Computed values

Formula; Space group; System; Functional; Remark; Result
wurtzite BeO; P63mc; Si on Be's site, charge +2; r²SCAN; -; "distance from Si to O (the 3 nearest O) 1.63 Å; stretching force constant between Si and O (the 3 nearest O) 24.3 eV/Å²; distance from Si to O (the 4th nearest O) 1.64 Å; stretching force constant between Si and O (the 4th nearest O) 22.5 eV/Å²"
Si(100)-(2×1) surface with every surface dimer terminated by one H per atom; -; etch step (*Si)2(*SiH)SiH + Cl2(g) → (*Si)(*SiH)SiHCl + *SiCl (Cl2 breaking the Si-Si back bond), 1.18 nm^2 surface supercell; r²SCAN+rVV10; other bonds change too; "length of the new Si-Cl bond in the product (shorter of two) 2.07 Å; length of the new Si-Cl bond in the product (longer of two) 2.17 Å"
Si4O5N2 in the amorphous state; -; reaction Si-O + H2O → Si-OH + H-O of one molecule with one Si-O bond, for one 1.64 Å Si–O bond selected for low transition-state energy, attacked Si coordinated by 3 O and 1 N, leaving O by 2 Si, Si–O–Si angle 94°; transition-state theory on r²SCAN+rVV10; "not checked against measurements; a learned potential made the glass; no tunnelling or back reaction"; log10 of the prefactor in s⁻¹ (including the zero-point term, 900 °C) 11.8
HF + In(OH)2(AsH2)(H2O) → AsH3 + InF(OH)2(H2O) (in water); -; pure water as a continuum only, non-dissociated solutes at 1 mol/L; PBE0-D3(BJ)/SMD//B3LYP-D4; "checked against only a few measurements; the continuum hydrates HF too weakly"; Gibbs energy of reaction at 25 °C 9.6 kJ/mol
the gas-phase reaction CdBr2 → CdBr + Br; -; -; ωB97M-V//PBE0-D3(BJ); -; "bond dissociation enthalpy at 298 K 332.4 kJ/mol; Gibbs energy of reaction at 298 K and 1 bar 291 kJ/mol; Gibbs energy of reaction at 500 K and 1 bar 262 kJ/mol; Gibbs energy of reaction at 700 K and 1 bar 232 kJ/mol"
electron-induced heterolytic cleavage RuFCl → RuF⁺ + Cl⁻ in the gas phase; -; -; CCSD(T)//ωB97X-D3(BJ); not checked against measurements; thermochemical threshold energy at 0 K 8.98 eV
the reaction cyclo[CH(Si)CHCHCHCH]* → (Cp)* + Si* on Ni/Si-terminated NiSi(111); -; -; r²SCAN+rVV10//rev-vdW-DF2; not checked against measurements; reaction energy (each species adsorbed separately) -0.70 eV
aqueous B–O bond breaking by the HF2⁻ ion in borosilicate glass modeled as the cluster [B(OH)F2-OSiH3]⁻; -; 1 M etchant, +3 explicit H2O, dissociative route; ωB97M-V/SMD//B3LYP-D4; "this method missed its lab check; in ωB97M-V/SMD it lies below a neighboring minimum, so is no barrier from that side; continuum solvation is poor at so high a charge"; Gibbs energy of the first transition state relative to the separated reactants (B-O breaks and H transfer, 25 °C) 84.8 kJ/mol
added P atom in a-Ta4N5; -; optimized from starting points in the largest free-volume pockets, avg. over sites; r²SCAN; "not checked against measurements; a learned potential made the glass"; solution energy (against bulk P) -0.35 eV
the aqueous oxidation of the Ge-Si bond of GeH2(SiH3)-SiH3 (a cluster model of SiGe) by HO2⁻; -; no further explicit waters, etchant at 1 mol/L, an alternative to the lowest path found, multistep oxidation; LC-ωPBE-D3(BJ)/SMD//B3LYP-D4; "this method missed its lab check; rough, as a constrained structure stands in for a saddle; with so few waters the separated reactants lie too high, so the etchant seems too reactive; ωB97M-V's barriers for Ge and SiGe are far above those from measured etch rates"; Gibbs energy barrier at 25 °C (largest rise from the reactants or any minimum reached first) 58.5 kJ/mol
a-InGaZnO (In:Ga:Zn = 5:1:6); -; "O atom (bonded to 1 In and 3 Zn; 3.83 Å from the defect) at interstitial H (charge +1; as a hydroxyl; nearest metals Zn at 2.6 Å, In at 2.7 Å, In at 2.7 Å, In at 2.9 Å and Zn at 2.9 Å)"; HSE06 on r²SCAN geometries; "such values missed their lab check; a learned potential made the glass"; quadrupole coupling C_Q of ¹⁷O 3.85 MHz
monoclinic β-Ga2O3 (C2/m) with 2.78% of the O atoms replaced by Br (1.6×10²¹ cm⁻³); -; periodic array of neutral dopants, site beside 3 Ga (1 of them tetrahedral), at the undoped r2SCAN lattice, no spin-orbit coupling; LAK on r²SCAN geometries; "not checked against measurements; forms that distort the whole host were lower"; "band velocity relative to the undoped band's (corrected for the array's band folding, at the Fermi surface) 0.99; spectral weight kept by the unfolded band (at the Fermi surface) 92 %; share of the band on Br (at the Fermi surface) 1.4 %; share of the band on the replaced atom before doping (at the Fermi surface) 1.4 %"
TiN(111), with a full layer of NH in the places of the next N; -; reaction N-H* + MoCl5 → N-MoCl4* + HCl, 0.93 nm² cell; rev-vdW-DF2//r²SCAN+rVV10; "r2SCAN+rVV10 missed its lab check on barriers; a lower path may exist; crowded by its periodic images; the adsorbed molecule is an ion"; activation barrier (from the adsorbed state) 1.56 eV
Li and In co-doped wurtzite ZnO (25% and 25% of cation sites, respectively); -; σ = 0, single SQS configuration, Zn24Li12In12O48; DFT-LDA; "not checked against measurements; the gap is narrow, which makes responses unsure"; "static permittivity perpendicular to c (at fixed strain) 10.99; static permittivity along c (at fixed strain) 14.30"
otherwise H-passivated Ge(001)-(2×1) surface with the first atom dimerized with a single Sn atom; -; reaction Cl* + H* → HCl(g) (recombinative desorption) at neighbouring atoms of two dimers in one row (Ge-Cl and Ge-H), periodic surface cell, 2.56 nm²; HSE06-D3(BJ)//r²SCAN+rVV10; "r2SCAN+rVV10 missed its lab check on barriers; no saddle was found"; activation barrier 2.28 eV
the second transition state in the aqueous oxidation of the Si-Si bond of Si(SiH3)F2-SiH3 (a cluster model of silicon) by peracetic acid; -; "3 further explicit waters, etchant at 1 mol/L, multistep oxidation; at this point: Si-O forms, Si-Si breaks and O-O breaks"; B3LYP-D4/C-PCM; -; "Si-Si distance (bond to the leaving group) 2.441 Å; magnitude of the imaginary frequency 467 cm-1"
gas-phase reaction WCl5 + SiH(OSiH3)3 → W(Si(OSiH3)3)Cl4 + HCl; -; "second reactant: a molecular model of a hydride; surface modeled: silica"; ωB97M-V//ωB97X-D3(BJ); another of the model's groups binds in the highest saddle, which may lie too low; "Eckart tunneling factor at the highest transition state (100 °C) 1; Eckart tunneling factor at the highest transition state (200 °C) 1; Eckart tunneling factor at the highest transition state (300 °C) 1; Eckart tunneling factor at the highest transition state (400 °C) 1"
layered hexagonal (held flat) AlN with B on 16.7% of the cation sites; -; clamped to the wurtzite phase's (0001) plane at +3% biaxial strain, one quasi-random Al40B8N48 cell; DFT-LDA; not checked against measurements; energy relative to the wurtzite film 244.6 meV per formula unit
HfN; Fm-3m; interstitial Ag (Ag_i) diffusion; r²SCAN; -; "Bader charge of Ag (in the lowest state) -1.11 e; magnetic moment of Ag (in the lowest state) 0.0 μB; relaxation volume (in the lowest state) 27.6 Å³; shortest Ag-N distance (in the lowest state) 2.03 Å; shortest Ag-Hf distance (in the lowest state) 2.44 Å"
(50-52) twin grain boundary in WC-structured WC; -; -; RPBE; not checked against measurements; work of separation 3.64 J/m²
gaseous Ru(thd)2; -; thd: 2,2,6,6-tetramethyl-3,5-heptanedionato; ωB97M(2)//PBE0-D3(BJ); -; energy of the singlet relative to the triplet 46.9 kJ/mol
3C-SiC; F-43m; interstitial Fe, charge +2, no free-carrier scattering, 1e20 defects/cm³; HSE06 (partly with r²SCAN force constants) + T-matrix and Boltzmann transport; "the same calculation in r2SCAN missed its lab check on dopants that give free carriers; the defect's scattering is probably a little low; may not be converged in the phonon mesh"; "lattice thermal conductivity at 200 K 388 W/(m K); lattice thermal conductivity at 400 K 207 W/(m K); lattice thermal conductivity at 600 K 146 W/(m K)"
Σ37 (610)[001] symmetric tilt grain boundary in CsCl-type RhAl; -; -; RPBE; not checked against measurements; grain boundary energy 1.130 J/m²
a single Al adatom on Cu(111) under 1.5% of biaxial tension; -; -; r²SCAN+rVV10; -; "distance to the nearest Cu atom (at the easiest hop's saddle) 2.34 Å; height above the clean surface's outermost atom (at the easiest hop's saddle) 1.82 Å; Bader charge (at the easiest hop's saddle) 0.85 e; magnitude of its Hirshfeld spin moment (at the easiest hop's saddle) 0.00 μB"